Crystal, Symmetry, System, Functional, Remark, Result
InGaSe2 (indium gallium selenide), -, "Cd-on-In substitution in a sheet, 1/9 substitution", hybrid DFT (HSE06), doubtful, net spin moment of the cell 1 μB
InSb (indium antimonide), -, "(110) film, t ≈ 9 Å, outermost Sb atoms replaced with As", DFT (PBEsol), -, ionization potential 4.8 eV
K2Y2S3O, "Pm, #6", -, DFT (PBEsol), -, energy of formation -2.1 eV per atom
GeSi3O8, Cmmm, "Nb substituting for Ge, 1 in 4", DFT (r2SCAN), -, substitution energy -1.1 eV